DFT results

With DFT-HSE06, we obtain for the (11-20) surface of AuCuF6 (R-3) (10.6 Å film) (remark: doubtful) a theoretical energy band gap of 1.01 eV.